Calculated properties

1. amorphous SiO2 surface with 4.1 OH groups per nm², band of the rock of CH3 bonded to O (mixed with the bend of OH bonded to Si; 7 modes per cell) at the reacting site before the step O-H* + O-Hf(OMe)3* → (O)2Hf(OMe)2* + MeOH (earlier: Hf(OMe)4 monomer binds at O-H and loses OMe as MeOH), 1.5 nm² per periodic cell: rev-vdW-DF2 (remark: not checked against measurements; one small patch, and a learned potential made the glass) absolute IR intensity A per cell (E-field perpendicular to the surface) 180 km/mol